formula	symmetry	functional	result
CdTe	-	PET-OMAD-S+D3(BJ) (machine-learned potential)	highest zone-centre vibration of the computed cell 161.2 cm⁻¹
C	Fd-3m	PBEsol	highest zone-centre vibration of the computed cell 1307 cm⁻¹
AlB₃N₂AsP	No. 8	PET-OMat-S (machine-learned potential)	highest zone-centre vibration of the computed cell 1203 cm⁻¹
PdP₂	No. 15	LDA	highest zone-centre vibration of the computed cell 465.1 cm⁻¹
La₂YLuO₆	No. 8	MACE-MPA-0 (machine-learned potential)	highest zone-centre vibration of the computed cell 531.0 cm⁻¹
Ba₂SrSnHf₄O₁₂	No. 139	PBE	highest zone-centre vibration of the computed cell 808.5 cm⁻¹
SiGe₄C₃	No. 215	PBE	highest zone-centre vibration of the computed cell 602.4 cm⁻¹; energy of mixing from Si5C3 and Ge5C3 in the P-43m structure 48.46 meV/atom
cubic SrHfO₃	-	PBEsol	highest zone-centre vibration of the computed cell 874.4 cm⁻¹
Cs2InAlBrCl5	I4mm	PBEsol	highest zone-centre vibration of the computed cell 326.3 cm⁻¹; energy of mixing from Cs2InAlBr6 and Cs2InAlCl6 in the Fm-3m structure 1.228 meV/atom
vacancy-ordered double perovskite Cs₂SnCl₆	-	PBEsol	highest zone-centre vibration of the computed cell 292.4 cm⁻¹
Si₂SnGe	No. 115	GFN1-xTB (tight binding)	highest zone-centre vibration of the computed cell 352.4 cm⁻¹; energy of mixing from SiSn and SiGe in the F-43m structure -130.1 meV/atom
ZrSnGe₄Si₂O₁₆	No. 8	rigid-ion Morse (force field)	highest zone-centre vibration of the computed cell 987.4 cm⁻¹; energy of mixing from SnGe2SiO8 and ZrGe2SiO8 in the Pm structure 0.347 meV/atom